When tetragonal Cd4Se2STe in I-42m, tetragonal is calculated with PET-OMat-S (machine-learned potential), the C44 is 21.73 GPa, the VRH Poisson's ratio is 0.348, the longitudinal acoustic velocity (polycrystalline average) is 3.495 km s⁻¹, the S-wave velocity of the polycrystalline material is 1.687 km s⁻¹ and the θD from elastic constants is 180.9 K. When Ti3NbCo4 in R-3m is calculated with PET-OMat-S (machine-learned potential), the C44 is 28.43 GPa, the VRH Poisson's ratio is 0.395, the longitudinal acoustic velocity (polycrystalline average) is 5.491 km s⁻¹, the S-wave velocity of the polycrystalline material is 2.284 km s⁻¹ and the θD from elastic constants is 323.1 K. When tetragonal ZnBe2Se2Te in I-4m2, tetragonal is calculated with SevenNet-0 (machine-learned potential), the C44 is 32.83 GPa, the VRH Poisson's ratio is 0.325, the longitudinal acoustic velocity (polycrystalline average) is 4.658 km s⁻¹, the S-wave velocity of the polycrystalline material is 2.372 km s⁻¹ and the θD from elastic constants is 285.9 K. When trigonal RuNaS2 in P-3m1, trigonal is calculated with hybrid DFT (HSE06), the C44 is 29.45 GPa, the VRH Poisson's ratio is 0.336, the longitudinal acoustic velocity (polycrystalline average) is 5.000 km s⁻¹, the S-wave velocity of the polycrystalline material is 2.483 km s⁻¹ and the θD from elastic constants is 318.6 K. We ran PET-OMat-S (machine-learned potential) on tetragonal AuCu2Y3 in P4/mmm, tetragonal and found that its C44 is 34.68 GPa, its VRH Poisson's ratio is 0.317, its longitudinal acoustic velocity (polycrystalline average) is 3.889 km s⁻¹, its S-wave velocity of the polycrystalline material is 2.013 km s⁻¹ and its θD from elastic constants is 240.3 K. When trigonal ZrHf3Si2Te2 in P3m1, trigonal is calculated with MACE-MPA-0 (machine-learned potential), the C44 is 104.6 GPa, the VRH Poisson's ratio is 0.199, the longitudinal acoustic velocity (polycrystalline average) is 4.599 km s⁻¹, the S-wave velocity of the polycrystalline material is 2.819 km s⁻¹ and the θD from elastic constants is 332.5 K. We ran SevenNet-0 (machine-learned potential) on trigonal In6N4PAs in P3m1, trigonal and found that its C44 is 1.94 GPa, its VRH Poisson's ratio is 0.443, its calculated Vickers hardness (empirical relation) is 1.404 GPa, its longitudinal acoustic velocity (polycrystalline average) is 3.886 km s⁻¹, its S-wave velocity of the polycrystalline material is 1.241 km s⁻¹ and its θD from elastic constants is 156.3 K. When HfTi2S6 in P-31m is calculated with MACE-MPA-0+D3(BJ) (machine-learned potential), the C44 is 12.19 GPa and the VRH Poisson's ratio is 0.237. We ran EAM (force field) on tetragonal Ni5Co4Fe3 in P4/mmm, tetragonal and found that its C44 is 108.1 GPa, its VRH Poisson's ratio is 0.330, its longitudinal acoustic velocity (polycrystalline average) is 5.296 km s⁻¹, its S-wave velocity of the polycrystalline material is 2.667 km s⁻¹ and its θD from elastic constants is 398.4 K. When TiTaO4 in I-4m2 is calculated with CHGNet 0.3.0 (machine-learned potential), the C44 is 6.83 GPa and the VRH Poisson's ratio is 0.414. We ran PET-OMat-S (machine-learned potential) on Mn2V3AlS8 in R-3m and found that its C44 is 25.36 GPa, its VRH Poisson's ratio is 0.392, its longitudinal acoustic velocity (polycrystalline average) is 5.384 km s⁻¹, its S-wave velocity of the polycrystalline material is 2.273 km s⁻¹ and its θD from elastic constants is 288.8 K. When tetragonal ZnZrMg in P4/nmm, tetragonal is calculated with BEEF-vdW, the C44 is 55.43 GPa. We ran PET-OMat-S (machine-learned potential) on AgCo8 in I4/mmm and found that its C44 is 112.6 GPa, its VRH Poisson's ratio is 0.293, its longitudinal acoustic velocity (polycrystalline average) is 5.401 km s⁻¹, its S-wave velocity of the polycrystalline material is 2.921 km s⁻¹ and its θD from elastic constants is 428.2 K. When rhombohedral Cu4Fe3 in R3, rhombohedral is calculated with EAM (force field), the C44 is 32.79 GPa, the VRH Poisson's ratio is 0.369, the longitudinal acoustic velocity (polycrystalline average) is 4.667 km s⁻¹, the S-wave velocity of the polycrystalline material is 2.123 km s⁻¹ and the θD from elastic constants is 312.0 K. When tetragonal Sn3Rh4HfLa2 in P-4m2, tetragonal is calculated with PET-MAD-S 1.6 (machine-learned potential), the C44 is 17.10 GPa, the VRH Poisson's ratio is 0.399, the longitudinal acoustic velocity (polycrystalline average) is 3.826 km s⁻¹, the S-wave velocity of the polycrystalline material is 1.569 km s⁻¹ and the θD from elastic constants is 189.4 K. We ran PET-MAD-S 1.6 (machine-learned potential) on trigonal HfTiScN in P-3m1, trigonal and found that its C44 is 50.11 GPa, its VRH Poisson's ratio is 0.262, its longitudinal acoustic velocity (polycrystalline average) is 5.415 km s⁻¹, its S-wave velocity of the polycrystalline material is 3.073 km s⁻¹ and its θD from elastic constants is 403.6 K. We ran SevenNet-l3i5 (machine-learned potential) on Ag2AlBSe4 in I-4 and found that its C44 is 18.74 GPa, its VRH Poisson's ratio is 0.372, its longitudinal acoustic velocity (polycrystalline average) is 3.880 km s⁻¹, its S-wave velocity of the polycrystalline material is 1.749 km s⁻¹ and its θD from elastic constants is 208.0 K. We ran PET-OMat-S (machine-learned potential) on hexagonal AlFe3Ge2 in P6/mmm, hexagonal and found that its C44 is 59.47 GPa, its VRH Poisson's ratio is 0.253, its longitudinal acoustic velocity (polycrystalline average) is 6.133 km s⁻¹, its S-wave velocity of the polycrystalline material is 3.527 km s⁻¹ and its θD from elastic constants is 479.5 K. We ran MACE-MPA-0 (machine-learned potential) on rhombohedral Zn3Mg2S3Te2 in R3m, rhombohedral and found that its C44 is 16.12 GPa, its VRH Poisson's ratio is 0.330, its longitudinal acoustic velocity (polycrystalline average) is 4.289 km s⁻¹, its S-wave velocity of the polycrystalline material is 2.162 km s⁻¹ and its θD from elastic constants is 246.0 K. When Ca2OsBiO6 in R-3 is calculated with MACE-MPA-0 (machine-learned potential), the C44 is 45.68 GPa, the VRH Poisson's ratio is 0.325, the longitudinal acoustic velocity (polycrystalline average) is 5.123 km s⁻¹, the S-wave velocity of the polycrystalline material is 2.610 km s⁻¹ and the θD from elastic constants is 361.5 K. We ran PET-OMat-S (machine-learned potential) on tetragonal V8N in P4_2/mnm, tetragonal and found that its C44 is 44.18 GPa, its VRH Poisson's ratio is 0.366, its longitudinal acoustic velocity (polycrystalline average) is 6.572 km s⁻¹, its S-wave velocity of the polycrystalline material is 3.018 km s⁻¹ and its θD from elastic constants is 435.2 K. When hexagonal Ir7Mo in P-6m2, hexagonal is calculated with PET-OMat-S (machine-learned potential), the C44 is 115.8 GPa, the VRH Poisson's ratio is 0.297, the longitudinal acoustic velocity (polycrystalline average) is 5.100 km s⁻¹, the S-wave velocity of the polycrystalline material is 2.741 km s⁻¹ and the θD from elastic constants is 372.8 K. When tetragonal Sn2HgBeAs4 in I-4, tetragonal is calculated with PET-MAD-S 1.6 (machine-learned potential), the C44 is 42.30 GPa, the VRH Poisson's ratio is 0.276, the longitudinal acoustic velocity (polycrystalline average) is 4.074 km s⁻¹, the S-wave velocity of the polycrystalline material is 2.264 km s⁻¹ and the θD from elastic constants is 256.1 K. When tetragonal Al5Co2Mn in I4/mmm, tetragonal is calculated with PET-OMat-S (machine-learned potential), the C44 is 85.45 GPa, the VRH Poisson's ratio is 0.248, the longitudinal acoustic velocity (polycrystalline average) is 6.940 km s⁻¹, the S-wave velocity of the polycrystalline material is 4.017 km s⁻¹ and the θD from elastic constants is 562.8 K.